Simulation summary

Task: estimate the CCSD(T)//PBE0-D3(BJ) result for the gas-phase reaction Al(CH3CH2CH2CH2)(CH3)2 → Al(CH3) + CH3CH2CH2CH2CH3 (remark: not checked against measurements).
Answer: reaction enthalpy at 298 K 136.5 kJ/mol

Task: estimate the ωB97M(2)//PBE0-D3(BJ) result for the gas-phase reaction AlH2(OMe) → AlH3 + HCHO (remark: not checked against measurements).
Answer: reaction enthalpy at 298 K 220.6 kJ/mol

Q: What does r2SCAN+rVV10//PBE0-D3(BJ) give for the gas-phase reaction WOBr → WO + Br (remark: not checked against measurements; spin-orbit coupling is treated only roughly; a ground state's spin is unsure)?
A: The reaction enthalpy at 298 K is 422.7 kJ/mol.

Task: estimate the ωB97M-V//PBE0-D3(BJ) result for the gas-phase reaction BH2(SiH3) → BH + SiH4 (remark: not checked against measurements).
Answer: reaction enthalpy at 298 K 320.3 kJ/mol, Gibbs energy of reaction at 298 K and 1 bar 289 kJ/mol, Gibbs energy of reaction at 500 K and 1 bar 267 kJ/mol and Gibbs energy of reaction at 700 K and 1 bar 246 kJ/mol

Task: estimate the r2SCAN-D4//PBE0-D3(BJ) result for the gas-phase reaction Si2Cl6 → 2 SiCl3 (remark: not checked against measurements).
Answer: reaction enthalpy at 298 K 290.7 kJ/mol

Task: estimate the r2SCAN-D4//ωB97X-D3(BJ) result for the bimolecular gas-phase insertion step SiCl2 + IrF6 → Ir(SiCl2F)F5 (remark: the same calculation in ωB97M-V missed its lab check on transition metals' reaction enthalpies; a species has a lower, rearranged form; strong spin-orbit coupling is left out).
Answer: reaction enthalpy at 298 K -310.0 kJ/mol

Task: estimate the CCSD(T)//ωB97X-D3(BJ) result for the metathesis reaction In(CH3)3(g) + SiH3N(CH3)2(g) → In(N(CH3)2)(CH3)2(g) + SiH3CH3(g) (remark: not checked against measurements).
Answer: reaction enthalpy at 298 K -1.2 kJ/mol

Task: estimate the CCSD(T)//ωB97X-D3(BJ) result for the homogeneous gas-phase silylation step MoCl5 + SiH4 → Mo(SiH3)Cl4 + HCl (remark: not checked against measurements).
Answer: reaction enthalpy at 298 K 29.6 kJ/mol

Q: What does ωB97M(2)//PBE0-D3(BJ) give for the gas-phase reaction AlH2(iPr) → AlH + C3H8 (remark: not checked against measurements)?
A: The reaction enthalpy at 298 K is 89.6 kJ/mol.

Task: estimate the PBE0-D3(BJ)//ωB97X-D3(BJ) result for the homogeneous gas-phase silylation step Co(CH2CHCH2)(CO)3 + SiH4 → Co(SiH3)(CO)3 + CH3CHCH2 (remark: not checked against measurements).
Answer: reaction enthalpy at 298 K 25.7 kJ/mol

Task: estimate the r2SCAN-D4//ωB97X-D3(BJ) result for the gas-phase silylation TaF5 + SiHCl3 → Ta(SiCl3)F4 + HF (remark: not checked against measurements).
Answer: reaction enthalpy at 298 K 184.5 kJ/mol

Q: What does PBE0-D3(BJ) give for the gas-phase reaction HfCpCl3 → HfCl3 + Cp (remark: not checked against measurements)?
A: The reaction enthalpy at 298 K is 425.4 kJ/mol and the reaction entropy at 298 K and 1 bar is 215 J/(mol K).